Calculated properties

1. Ga2O5Zn2 in R3m: HSE06 cell volume per atom 10.9 Å^3/atom
2. LiYPdSi in F-43m: PBEsol B0 104 GPa
3. CdKNaSe2 in I-4m2: r²SCAN (remark: without LO-TO splitting) ω_max(Γ) 248 cm-1
4. AgCuIn in I4mm, -1.5% biaxial strain in the (100) plane: PBEsol near-Fermi-level density of states (DOS, window half-width ≈ 0.2 eV) 0.260 states/eV per atom, average Fermi velocity 11.63 10⁵ m/s, E_strain 0.875 meV atom⁻¹, half-trace of the in-plane stress tensor (compression negative) -0.676 GPa
5. beta-MoSi2, +2.4% biaxial strain in (10-10), no Poisson relaxation: PBEsol (remark: doubtful: the gap is so narrow that the bands may be crossed or inverted) calculated Eg 0.07 eV
6. ordered MgSe0.5S0.5 in P3m1, SL with (m, n) = (4, 4): r²SCAN cell volume per atom 24.3 Å^3/atom
7. Ge2NiRu in P4/mmm: r²SCAN heat of formation -0.06 eV atom⁻¹
8. ordered Cs0.25K0.75Cl in Cmmm, (010)-plane biaxial strain: +3%: PBEsol cell volume per atom 34.9 Å^3/atom
9. IrMo2Ni in Cmmm: MACE-MPA-0 (machine-learned potential) heat of formation -0.12 eV atom⁻¹
10. Pt2S2Se4Ti in P3m1, external pressure of 2 GPa: BEEF-vdW cell volume per atom 21.1 Å^3/atom
11. Br2Cl4InTl in P1: LDA (remark: doubtful) hole effective mass (harmonic mean over directions) 2.587 mₑ
12. Rb2S2Te in Cmc2_1, (001)-plane biaxial strain: +1%: PBEsol (remark: without LO-TO splitting) ω_max(Γ) 316 cm-1